Simulation summary

Within r2SCAN+rVV10, GaMe3 adsorbed on α-cristobalite SiO2(101) with 4.9 OCH3 per nm² (adsorbed without dissociation, 0.61/nm²) (remark: at best metastable, as a reacted form is lower in r2SCAN+rVV10) is found to have a net QTAIM charge of the adsorbate of -0.02 e and an E_vac(after adsorption) − E_vac(before adsorption) of 0.46 eV.
HCl adsorbed on Ru(0001) already carrying 9.8 O adatoms per square nanometre (surface cell area 1.02 nm²) was studied in rev-vdW-DF2, where its net atoms-in-molecules (AIM) charge of the adsorbate equals 0.12 e, its adsorption-induced work function change equals -0.48 eV and its upper end of the adsorbate's harmonic vibrational spectrum equals 2488 cm^-1.
atomic H adsorbed on Al-terminated RuAl(100) precovered with 3.7 N(CH3)2 per nm² (1.07 nm² cell) was studied in rev-vdW-DF2 (remark: the layer has a lower arrangement that the search missed), where its net atoms-in-molecules (AIM) charge of the adsorbate equals -0.34 e, its adsorption-induced work function change equals -0.03 eV and its upper end of the adsorbate's harmonic vibrational spectrum equals 1724 cm^-1.
O₂-adsorbed slab of hydroxylated tetragonal SrTiO₃(001), SrO-ended, with 3.3/nm² OH bridging pairs of Sr and 3.3/nm² lattice OH (adsorbed without dissociation, 0.83/nm²) was studied in r2SCAN+rVV10 (remark: the real surface's reconstruction is left out; the surface is metastable, as it has a lower form), where its net QTAIM charge of the adsorbate equals -0.03 e, its E_vac(after adsorption) − E_vac(before adsorption) equals -0.02 eV and its absolute value of the Hirshfeld magnetic moment on the adsorbate equals 1.96 μ_B.
Co2(CO)6(tBu-C≡C-H) on bare Ir(111) (adsorbed without dissociation, 0.63/nm²) was studied in r2SCAN+rVV10 (remark: partly dissociated, with a bond stretched by over 18%; at best metastable, as a reacted form is lower in r2SCAN+rVV10), where its net QTAIM charge of the adsorbate equals -0.50 e and its work function change upon adsorption equals -0.11 eV.
Within rev-vdW-DF2, CH₃O on Rh(111) at an initial Cp coverage of 1.9 nm⁻² (surface cell area 1.57 nm²) is found to have a net atoms-in-molecules (AIM) charge of the adsorbate of -0.46 e, an adsorption-induced work function change of -0.19 eV and an upper end of the adsorbate's harmonic vibrational spectrum of 2974 cm^-1.
adsorbed Si₂Cl₆ on clean GaN(10-10) (adsorbed without dissociation, 1.01/nm²) was studied in r2SCAN+rVV10 (remark: partly dissociated, with a bond stretched by over 18%; at best metastable, as a reacted form is lower in r2SCAN+rVV10), where its net QTAIM charge of the adsorbate equals 0.13 e and its E_vac(after adsorption) − E_vac(before adsorption) equals 0.05 eV.
Rh(CH₂CHCH₂)(CO)₂ adsorbed on (110)-oriented, Al/Rh-terminated RhAl after prior adsorption of 5.9 CH₃ per nm² (surface cell area 1.01 nm²) was studied in rev-vdW-DF2, where its net atoms-in-molecules (AIM) charge of the adsorbate equals -0.73 e, its adsorption-induced work function change equals -0.28 eV and its upper end of the adsorbate's harmonic vibrational spectrum equals 3141 cm^-1.